* Al1 Ca2 Cu4 Ge3 (P-4m2), neutral Al on the Cu site (site 3 of 3), supercell size: 30 atoms, reference: pure elements: DFT-PBEsol E_form 0.28 eV
* CaRuIrSi2 (I-4m2), (100) surface, 6.2 Å film: DFT-PBEsol density of states N(E) averaged over approximately E_F ± 0.2 eV 0.645 states/eV per atom
* pyrite-type PdN2 (Pa-3), neutral H interstitial, 48-atom cell, Pd-rich: TM (remark: doubtful: it includes the strain energy of another functional's geometry) E_form 1.03 eV
* Pb1 Se2 Sn1 (R-3m), (11-20) slab, slab thickness = 6.4 Å: hybrid DFT (HSE06) work function φ 4.10 eV
* Li2B4O7 (I41cd): DFT (LDA) calculated width of the largest electronic gap close to E_F 5.496 eV, calculated gap between the highest occupied and lowest unoccupied levels 5.496 eV; vs lab value: optical gap = 7.3 eV (absorption edge)
* Cd1 Cu2 Pt4 Sc8 Zn1 (P2/m): DFT (r2SCAN) volume 18.0 Å^3/atom
* L12 PtNi3, Mn substitutional on Ni, 1-in-24 replacement: DFT-PBEsol energy of substitution -0.42 eV
* LiInI4O12, Ge substituting for I (site 2 of 2) in a sheet, 1 in 8: DFT (r2SCAN) calculated width of the largest electronic gap close to E_F 2.329 eV, calculated gap between the highest occupied and lowest unoccupied levels 0.992 eV